Simulation summary

r2SCAN+rVV10 run on 5-atom nickel cluster on the bare (0001) face of β-Si3N4, lowest heaped or upright form (remark: the surface is metastable, as it has a lower form) finished: r_min(Ni-Ni) within the cluster = 2.29 Å, minimum distance to surface N atoms = 1.87 Å, sum of the Bader charges of the cluster atoms = 1.21 e, sum of the Hirshfeld spin moments of the cluster atoms = 5.3 μB, cluster adhesion energy referenced to the unrelaxed gas-phase cluster in its supported shape (positive means bound) = 12.50 eV
r2SCAN+rVV10 run on Ni 5-atom cluster supported on TiN(111) with a complete O layer occupying the next layer of N sites, lowest flat-lying form (remark: an idealized termination) finished: r_min(Ni-Ni) within the cluster = 2.25 Å, minimum distance to surface O atoms = 1.88 Å, sum of the Bader charges of the cluster atoms = 1.75 e, sum of the Hirshfeld spin moments of the cluster atoms = 6.0 μB, cluster adhesion energy referenced to the unrelaxed gas-phase cluster in its supported shape (positive means bound) = 5.44 eV